First-principles data

α-cristobalite SiO2(101) with 4.9 single silanols per nm², band of the antisymmetric Mo-Cl stretch of Cl bonded to Mo (mixed with the skeletal bend at Mo bonded to two Cl, N and two O; one mode per cell) at the reacting site after the step O-MoOCl3* + NH3 → O-MoOCl2(NH2)* + HCl (earlier: MoOCl4 binds at O-H and loses Cl as HCl), 1.6 nm² cell / r²SCAN+rVV10 (remark: such values missed their lab check in r2SCAN+rVV10; the product may have lower forms; less sure, as it couples to atoms that were held) / harmonic wavenumber: 309 cm-1 / harmonic wavenumber with D in place of H: 297 cm-1